DFT results

Task: estimate the HSE06 ΔSCF on r²SCAN geometries result for a Zn atom (neighbours O at 1.92, 2.05 and 2.12 Å; H at 1.63 Å; nearest metal Zn at 2.95 Å; 1.63 Å from the defect) at an O vacancy holding one H (charge +1; as H on metal; the missing O was bonded to 4 Zn; nearest metals Zn at 1.8 Å, Zn at 1.9 Å, Zn at 2.6 Å, Zn at 2.7 Å and Zn at 3.1 Å) in amorphous ternary oxide containing gallium and zinc in a mole ratio of 1 to 5 (remark: not checked against measurements; a learned potential made the glass; without the cell's charged background, about 0.2 eV higher per unit of positive charge).
Answer: Zn 2p core-level shift (CLS) from the mean Zn binding energy in the pristine film 0.81 eV

Task: estimate the r²SCAN ΔSCF result for a Zn atom (neighbours O at 1.96, 1.96 and 2.03 Å; H at 1.62 Å; nearest metal In at 2.80 Å; 1.62 Å from the defect) at an O vacancy holding one H (charge -1; as H on metal; the missing O was bonded to 2 In and 2 Zn; nearest metals In at 1.9 Å, Zn at 2.1 Å, Zn at 2.1 Å, In at 2.2 Å and Zn at 3.5 Å) in amorphous ternary oxide containing indium and zinc in a mole ratio of 1 to 2 (remark: not checked against measurements; a learned potential made the glass; it may ionize in a larger cell; metals trap two of the electrons, and in HSE06 such forms are almost never as stable as charge +1; without the cell's charged background, about 0.2 eV higher per unit of positive charge).
Answer: Zn 2p core-level shift (CLS) from the mean Zn binding energy in the pristine film 0.07 eV